Simulation summary

We ran r2SCAN on tetragonal La$_2$Ag$_4$Al$_3$Sn (P$\bar{4}$m2, No. 115) and found that its DOS(E$_F$) (with SOC) is 0.52 per eV per atom.
When Rh2SiBi (Pmc21) is calculated with r2SCAN, the DOS(E$_F$) (with SOC) is 0.21 per eV per atom.
We ran r2SCAN on orthorhombic LaIrCuIn$_5$ (Imm2, No. 44) and found that its DOS(E$_F$) (with SOC) is 0.39 per eV per atom.
When cubic Y$_4$AuAl$_{12}$ (Im$\bar{3}$m, No. 229) is calculated with r2SCAN, the DOS(E$_F$) (with SOC) is 0.31 per eV per atom.
We ran r2SCAN+rVV10 on Ba4AuBi2As2 (C2/m) and found that its DOS(E$_F$) (with SOC) is 0.11 per eV per atom.
We ran r2SCAN on orthorhombic Hf$_2$NbC$_3$ (Immm, No. 71) and found that its DOS(E$_F$) (with SOC) is 0.25 per eV per atom and its SOC-corrected cohesive energy is 7.82 eV per atom.
When CuAu3In (Pmmn) is calculated with r2SCAN, the DOS(E$_F$) (with SOC) is 0.34 per eV per atom.
When orthorhombic La$_2$NiPtSi$_4$ (Amm2, No. 38) is calculated with r2SCAN, the DOS(E$_F$) (with SOC) is 0.49 per eV per atom and the SOC-corrected cohesive energy is 5.38 eV per atom.
When rhombohedral Pd$_3$AuBi$_6$Sb$_2$ (R$\bar{3}$, No. 148) is calculated with r2SCAN+rVV10, the DOS(E$_F$) (with SOC) is 0.41 per eV per atom.
We ran r2SCAN on rhombohedral AgAu$_4$Zn$_2$Si (R$\bar{3}$m, No. 166) and found that its DOS(E$_F$) (with SOC) is 0.27 per eV per atom.
When Y2IrGa8 (P4/mmm) is calculated with r2SCAN, the DOS(E$_F$) (with SOC) is 0.35 per eV per atom.
When orthorhombic Y$_2$CoIrGa$_4$ (Amm2, No. 38) is calculated with r2SCAN, the DOS(E$_F$) (with SOC) is 0.67 per eV per atom.
When monoclinic Zr$_2$Te$_3$ (C2/c, No. 15) is calculated with r2SCAN+rVV10, the DOS(E$_F$) (with SOC) is 0.55 per eV per atom.
We ran r2SCAN on tetragonal HfNb$_2$Re$_3$ (P4/mmm, No. 123) and found that its DOS(E$_F$) (with SOC) is 0.59 per eV per atom.
We ran r2SCAN+rVV10 on Ba2SrPd4Bi3 (P-4m2) and found that its DOS(E$_F$) (with SOC) is 0.48 per eV per atom.
When Ac4Re6O19 (I23) is calculated with r2SCAN, the DOS(E$_F$) (with SOC) is 0.09 per eV per atom.
When tetragonal Ba$_2$PtBiN (P4/mmm, No. 123) is calculated with r2SCAN+rVV10, the DOS(E$_F$) (with SOC) is 0.29 per eV per atom.
We ran r2SCAN on monoclinic Pt$_3$Sn$_2$Ge$_2$ (C2/m, No. 12) and found that its DOS(E$_F$) (with SOC) is 0.34 per eV per atom.
We ran r2SCAN+rVV10 on monoclinic Cu$_2$SnTe$_3$ (Cc, No. 9) and found that its DOS(E$_F$) (with SOC) is 0.07 per eV per atom.
When rhombohedral Ca$_4$Th$_3$UN$_8$ (R$\bar{3}$m, No. 166) is calculated with r2SCAN, the DOS(E$_F$) (with SOC) is 0.31 per eV per atom.
We ran r2SCAN on tetragonal Hf$_2$CrPd$_9$ (P4/mmm, No. 123) and found that its DOS(E$_F$) (with SOC) is 0.41 per eV per atom.
When tetragonal Pt$_3$Ag (P4/mmm, No. 123) is calculated with r2SCAN, the DOS(E$_F$) (with SOC) is 1.29 per eV per atom.
We ran r2SCAN on tetragonal Ta$_5$Nb$_4$Ru (P4/mmm, No. 123) and found that its DOS(E$_F$) (with SOC) is 1.03 per eV per atom and its SOC-corrected cohesive energy is 7.02 eV per atom.
When rhombohedral Y$_4$Zn$_3$Sn (R$\bar{3}$m, No. 166) is calculated with r2SCAN, the DOS(E$_F$) (with SOC) is 0.63 per eV per atom.